Computed values

B2 LuZn in Pm-3m; LDA; bulk modulus K 83 GPa